Simulation summary

Calculations on the (0 0 1) LaY₄In₅ surface (space group P4/mmm) (outermost layer In, subsurface Y, In, Y, In and Y and, on the other side, outermost layer La, subsurface In) with DFT (r2SCAN) yield an avg. surface energy γs of 1.10 J/m^2 and an isotropic part of the mean tensile surface stress of 1.1 N/m.
Calculations on the point defect V_{Al} in Al₂Se₃ (space group Cc) (position 4a, x/a = 0, y/b = 0.08, z/c = 0) with r2SCAN+rVV10 with HSE06 band edges (remark: further charges may be stable) yield a number of unpaired electrons per defect of charge +1 of 0.00, a number of unpaired electrons per defect of charge -1 of 0.00, a number of unpaired electrons per defect of charge -2 of 1 and a number of unpaired electrons per defect of charge -3 of 0.00.
Calculations on Sn_{Hf}–V_{Hf} in monoclinic HfO₂ with hybrid DFT (HSE06) (remark: Sn_Hf–v_Hf(-4) may not be converged; Sn_Hf–v_Hf can rearrange into a lower defect) yield a metastable (3−/4−) level relative to the valence band maximum of 1.99 eV, a metastable (3−/4−) level's depth below the conduction band minimum of 3.70 eV, a metastable (4−/5−) level relative to the valence band maximum of 5.20 eV and a metastable (4−/5−) level's depth below the conduction band minimum of 0.48 eV.
Calculations on the (1 1 0) fresnoite-type Ba₂VSi₂O₈ surface (outermost layer SiO, subsurface 2 O, from the bulk band edges) with r2SCAN+U yield an EA of 2.88 eV.
With DFT (r2SCAN), we obtain for the (1 1 2) CuCdF₄ surface (space group I4/mcm) (outermost layer F, subsurface 2 F) a surface energy of 0.64 J/m^2.
With r2SCAN+rVV10, we obtain for a random mixed crystal of Sr₀.₀₆₂Cd₀.₉₃₈S (space group P6₃mc) a volume per atom of 25.5 Å^3/atom.
With r2SCAN+rVV10 with HSE06 band edges, we obtain for the point defect Li_{Zn} in ordered Mg₀.₅Hg₀.₂₅Zn₀.₂₅Se (space group I-42m) (remark: further charges may be stable) a (+/−) level relative to the valence band maximum of 0.41 eV and a (+/−) level's depth below the conduction band minimum of 1.72 eV.
With r2SCAN with HSE06 band edges, we obtain for the point defect N_{Si} in MnAlSi (space group I4mm) (remark: further charges may be stable) a (+/−) level relative to the valence band maximum of 0.92 eV, a (+/−) level's depth below the conduction band minimum of 1.12 eV, a (−/2−) level relative to the valence band maximum of 1.13 eV, a (−/2−) level's depth below the conduction band minimum of 0.91 eV, a (2−/3−) level relative to the valence band maximum of 1.26 eV and a (2−/3−) level's depth below the conduction band minimum of 0.78 eV.
Calculations on V_{Al}–Hᵢ in w-AlN with hybrid DFT (HSE06) (remark: another spin is within 0.1 eV) yield a magnetic moment (q = +1) of 1 Bohr magnetons and a magnetic moment (q = 0) of 2 Bohr magnetons.
Calculations on the (001) surface of Ti5B6 (space group Cmmm) (ending in Ti2B4 over Ti3B2) with DFT (r2SCAN) yield a work function of 4.36 eV.
Calculations on the (1 0 0) YRuB₂ surface (space group Pnma) (outermost layer Ru, subsurface 2 B) with DFT (r2SCAN) yield a surface energy of 2.24 J/m^2.
Calculations on the (0001) Ba₂MgB₆O₁₂ surface (space group R-3) (outermost layer Ba, subsurface B₃O₆, from the bulk band edges) with hybrid DFT (HSE06) yield an ionisation energy of 6.39 eV.
Calculations on the point defect S_{Cd} in CdS (space group P6₃mc) (2b site (1/3, 2/3, 0.17)) with r2SCAN+rVV10 with HSE06 band edges yield a (2+/+) level relative to the valence band maximum of 0.20 eV, a (2+/+) level's depth below the conduction band minimum of 1.97 eV, a (+/0) level relative to the valence band maximum of 0.78 eV, a (+/0) level's depth below the conduction band minimum of 1.39 eV, a (0/−) level relative to the valence band maximum of 1.74 eV and a (0/−) level's depth below the conduction band minimum of 0.43 eV.
Calculations on the (10-14) surface of TlLuSe2 (space group R-3m) (ending in Se over TlLu) with r2SCAN+rVV10 yield a surface energy of 0.52 J/m^2.
Calculations on the (101) surface of Ruddlesden-Popper SrLa2Al2O7 (space group I4/mmm) (ending in AlO over O, from the bulk band edges) with hybrid DFT (HSE06) yield an EA of 2.31 eV.
Calculations on the (0 0 1) Ga(SO₄)F surface (space group C2/c) (outermost layer a half-occupied layer of Ga, subsurface O, from the bulk band edges) with hybrid DFT (HSE06) yield an EA of 4.41 eV.